DFT results

When the (010) surface of Cu2CdGeTe3Se in Cm is calculated with r2SCAN, the molecular CH$_4$ adsorption energy (DFT, r2SCAN) is -0.13 eV.
We ran r2SCAN on ZnCa (010) in Cmcm, no. 63 and found that its molecular CH$_4$ adsorption energy (DFT, r2SCAN) is -0.08 eV.
We ran r2SCAN on InY$_2$ (11$\bar{2}$0) in P6$_3$/mmc, no. 194 and found that its molecular CH$_4$ adsorption energy (DFT, r2SCAN) is -0.18 eV.
When MgSc$_2$Si$_2$ (001) in P4/mbm, no. 127 is calculated with r2SCAN, the molecular CH$_4$ adsorption energy (DFT, r2SCAN) is -0.08 eV.
We ran r2SCAN on WC-type HfS (10$\bar{1}$0) and found that its molecular CH$_4$ adsorption energy (DFT, r2SCAN) is -0.33 eV.
When Ir$_2$Sr$_2$O$_7$ (111) in Fd$\bar{3}$m, no. 227 is calculated with r2SCAN, the molecular CH$_4$ adsorption energy (DFT, r2SCAN) is -0.26 eV.
We ran r2SCAN on Ta$_4$Ra$_3$O$_{12}$ (100) in Im$\bar{3}$m, no. 229 and found that its molecular CH$_4$ adsorption energy (DFT, r2SCAN) is -0.06 eV.
We ran r2SCAN on RuNaAs (100) in P4/nmm, no. 129 and found that its molecular CH$_4$ adsorption energy (DFT, r2SCAN) is -0.09 eV.
When the (110) surface of NaTiSi2O6 in C2/c is calculated with r2SCAN, the molecular CH$_4$ adsorption energy (DFT, r2SCAN) is -0.15 eV.